Computed values

a-InGaZnO₄ (cooling rate 3 K/ps), Ga atom (bonded to 5 O; 3.79 Å from the defect) at interstitial H (charge -1; as H on metal; nearest metals In at 1.7 Å, Zn at 2.5 Å, Ga at 2.7 Å, Ga at 2.7 Å and Ga at 3.6 Å); HSE06 on r2SCAN geometries (remark: such values missed their lab check; a learned potential made the glass; usually not the lowest form at this charge; includes a lasting rearrangement of the glass); C_Q (e²qQ/h) of ⁷¹Ga -10.6 MHz